Computed values

| compound | system | theory | remark | lower limit of log_10[R$_{uptake}$(Ru(0001))/R$_{uptake}$(Ta$_2$O$_5$)] at 150 °C | lower limit of log_10[R$_{uptake}$(Ru(0001))/R$_{uptake}$(Ta$_2$O$_5$)] at 250 °C | lower limit of log_10[R$_{uptake}$(Ru(0001))/R$_{uptake}$(Ta$_2$O$_5$)] at 350 °C | upper limit of log10(R_Ru(0001)/R_Ta$_2$O$_5$) for uptake at 150 °C | upper limit of log10(R_Ru(0001)/R_Ta$_2$O$_5$) for uptake at 250 °C | upper limit of log10(R_Ru(0001)/R_Ta$_2$O$_5$) for uptake at 350 °C |
|---|---|---|---|---|---|---|---|---|---|
| bare Ru(0001) versus amorphous Ta2O5 with 4.7 OH per nm² | initial uptake of (2,4-dimethylpentadienyl)(ethylcyclopentadienyl)ruthenium with no inhibitor, precursor at 10 Pa | transition-state theory on optB88-vdW//r2SCAN+rVV10 (no better than guessing on published processes) | r2SCAN+rVV10 missed its lab check on sticking probabilities; first steps on ideal surfaces, not a film's selectivity; one patch of a glass that a learned potential made; the limits are for a further step that takes 1 s or no time; the slab has a lower form; this approach missed its lab check on selectivity; uptake on Ru(0001) may be too high; uptake on Ta2O5 may be too low | 0.0 | 2.7 | 3.0 | 5.5 | 6.4 | 5.3 |